DFT results

## Cl on the Co site at the CSL interface between Si-terminated CoSi2(111) and N-terminated TaN(0001) in the WC structure, substitutional at the Co site under greatest compression, 0.86 nm² per solute, 7:12 supercell matching, rotation 10.9°, in-plane strain in TaN of -2.2% and -2.2%
r²SCAN results
remark: not checked against measurements; an idealized interface, with no sites tried inside the TaN; a lower structure may exist; the clean interface may be only metastable
ΔE_seg from a substitutional site in bulk CoSi2 (negative = attractive): -0.59 eV